Computed values

r2SCAN meta-GGA run on melt-quenched amorphous InGaZnO4 (quench rate 270 K/ps), O atom (of a hydroxyl; neighbours In at 2.17 Å (which has 6 O), In at 2.19 Å (3 O); H at 1.048 Å; 1.05 Å from the defect) at interstitial H (charge -1; as a hydroxyl; nearest metals Ga at 2.2 Å, In at 2.6 Å, In at 2.6 Å, Zn at 2.9 Å and In at 3.4 Å) (remark: not checked against measurements; a learned potential made the glass; it may ionize in a larger cell; metals trap two of the electrons, and in HSE06 such forms are almost never as stable as charge +1; without the cell's charged background, about 0.2 eV higher per unit of positive charge; with the core hole its sign may differ) finished: O 1s BE shift (initial state only) vs. mean O BE of the defect-free film = -0.11 eV, defect-induced initial-state shift in the O 1s binding energy of the same atom = 0.00 eV
r2SCAN meta-GGA run on In-Ga-Zn oxide (amorphous, 2:1:2 metal atomic ratio), O atom (bonded to 3 In; 3.25 Å from the defect) at an O vacancy holding one H (charge -1; as H on metal; the missing O was bonded to 3 In and 1 Ga; nearest metals Ga at 1.6 Å, In at 2.2 Å, In at 2.4 Å, In at 2.5 Å and Ga at 3.4 Å) (remark: not checked against measurements; a learned potential made the glass; the structure isn't a minimum in HSE06; it may ionize in a larger cell; metals trap two of the electrons, and in HSE06 such forms are almost never as stable as charge +1; without the cell's charged background, about 0.2 eV higher per unit of positive charge; with the core hole its sign may differ) finished: O 1s BE shift (initial state only) vs. mean O BE of the defect-free film = -0.59 eV, defect-induced initial-state shift in the O 1s binding energy of the same atom = -0.13 eV
r2SCAN meta-GGA run on In-Ga-Zn oxide (amorphous, 4:2:3 metal atomic ratio), O atom (bonded to 2 Ga and 1 Zn; 2.87 Å from the defect) at an O vacancy holding one H (charge +1; as H on metal; the missing O was bonded to 2 In and 1 Ga; nearest metals Ga at 1.6 Å, In at 2.1 Å, In at 2.9 Å, In at 3.1 Å and Ga at 3.2 Å) (remark: not checked against measurements; a learned potential made the glass; without the cell's charged background, about 0.2 eV higher per unit of positive charge; with the core hole its sign may differ) finished: O 1s BE shift (initial state only) vs. mean O BE of the defect-free film = -0.13 eV, defect-induced initial-state shift in the O 1s binding energy of the same atom = -0.01 eV
r2SCAN meta-GGA run on amorphous Ga-Zn oxide (Ga:Zn = 5:1), O atom (neighbours Ga at 1.83 Å (which has 4 O), Ga at 1.90 Å (3 O), Zn at 1.99 Å (4 O); 3.01 Å from the defect) at an O vacancy (charge 0; the missing O was bonded to 2 Ga and 1 Zn; nearest metals Ga at 1.6 Å, Ga at 1.8 Å, Zn at 2.5 Å, Ga at 3.0 Å and Ga at 3.3 Å) (remark: not checked against measurements; a learned potential made the glass; with the core hole its sign may differ) finished: O 1s BE shift (initial state only) vs. mean O BE of the defect-free film = -0.38 eV, defect-induced initial-state shift in the O 1s binding energy of the same atom = -0.51 eV
r2SCAN meta-GGA run on In-Ga-Zn oxide (amorphous, 10:1:1 metal atomic ratio), O atom (bonded to 3 In and 1 Ga; 3.51 Å from the defect) at interstitial H (charge +1; as a hydroxyl; nearest metals In at 2.6 Å, In at 2.6 Å, In at 3.0 Å, In at 3.1 Å and In at 3.2 Å) (remark: not checked against measurements; a learned potential made the glass; includes a lasting rearrangement of the glass; without the cell's charged background, about 0.2 eV higher per unit of positive charge; with the core hole its sign may differ) finished: O 1s BE shift (initial state only) vs. mean O BE of the defect-free film = 0.52 eV, defect-induced initial-state shift in the O 1s binding energy of the same atom = 0.31 eV
r2SCAN meta-GGA run on amorphous In-Ga-Zn oxide (In:Ga:Zn = 1:3:2), O atom (bonded to 2 Ga and 1 Zn; 2.79 Å from the defect) at interstitial H (charge -1; as H on metal; nearest metals Zn at 1.7 Å, Zn at 2.1 Å, Ga at 2.5 Å, In at 3.2 Å and Zn at 3.4 Å) (remark: not checked against measurements; a learned potential made the glass; usually not the lowest form at this charge; without the cell's charged background, about 0.2 eV higher per unit of positive charge; with the core hole its sign may differ) finished: O 1s BE shift (initial state only) vs. mean O BE of the defect-free film = -0.30 eV, defect-induced initial-state shift in the O 1s binding energy of the same atom = -0.02 eV
r2SCAN meta-GGA run on In-Ga-Zn oxide (amorphous, 1:1:2 metal atomic ratio), O atom (bonded to 1 In and 3 Zn; 3.24 Å from the defect) at an O vacancy (charge +2; the missing O was bonded to 1 Ga and 2 Zn; nearest metals Zn at 2.4 Å, Zn at 2.5 Å, Ga at 3.0 Å, Zn at 3.6 Å and Zn at 3.6 Å) (remark: not checked against measurements; a learned potential made the glass; without the cell's charged background, about 0.2 eV higher per unit of positive charge; with the core hole its sign may differ) finished: O 1s BE shift (initial state only) vs. mean O BE of the defect-free film = 0.25 eV, defect-induced initial-state shift in the O 1s binding energy of the same atom = 0.37 eV
r2SCAN meta-GGA run on In-Ga-Zn oxide (amorphous, 1:2:1 metal atomic ratio), O atom (bonded to 2 Ga and 1 Zn; 3.95 Å from the defect) at an O vacancy (charge +2; the missing O was bonded to 1 In and 2 Ga; nearest metals In at 1.8 Å, Ga at 1.9 Å, Ga at 2.2 Å, Ga at 3.5 Å and Zn at 3.7 Å) (remark: not checked against measurements; a learned potential made the glass; includes a lasting rearrangement of the glass; without the cell's charged background, about 0.2 eV higher per unit of positive charge; with the core hole its sign may differ) finished: O 1s BE shift (initial state only) vs. mean O BE of the defect-free film = -0.24 eV, defect-induced initial-state shift in the O 1s binding energy of the same atom = -0.02 eV